Calculated properties

Task: estimate the DFT (r2SCAN) result for LaRu in Pm-3m.
Answer: mean atomic volume 22.4 Å³ per atom

Task: estimate the MACE-MPA-0+D3(BJ) (machine-learned potential) result for Na$_{2}$Al$_{2}$S$_{3}$Se in No. 5.
Answer: Hill shear modulus 10.63 GPa, Young's modulus (Voigt–Reuss–Hill average) 29.11 GPa, Poisson's ratio (Hill) 0.369, longitudinal sound velocity v$_{l}$ (polycrystalline) 4.497 km/s, polycrystalline transverse sound velocity 2.048 km/s and Debye temperature Θ$_{D}$ from the average sound velocity 243.3 K

Task: estimate the DFT (r2SCAN) result for Lu3HfPd4 in Cm (-0.8% uniaxial strain along [001]).
Answer: longest Lu–neighbour distance in the first coordination sphere 2.980 Å and avg. transverse strain ε$_{T}$ 0.317 %

Task: estimate the r²SCAN+D3(BJ) result for chalcopyrite AgAlS2 in I-42d.
Answer: static dielectric constant κ 7.5

Q: What does r²SCAN-L give for Sr$_{2}$ZnAgP$_{2}$ in No. 187?
A: The ΔE$_{f}$ is -0.73 eV per atom.

Task: estimate the WC result for Sr$_{2}$PtAl in No. 160.
Answer: lowest optical-branch frequency at the BZ center (negative for an imaginary mode) 73.15 1/cm

Q: What does DFT (PBEsol) give for NaIn$_{3}$P$_{2}$Te$_{2}$ in No. 115 (-3% biaxial strain in the (001) plane)?
A: The mean atomic volume is 29.9 Å³ per atom.

Q: What does DFT (PBEsol) give for SnSi$_{3}$ in No. 8?
A: The lowest optical-branch frequency at the BZ center (negative for an imaginary mode) is 53.31 1/cm.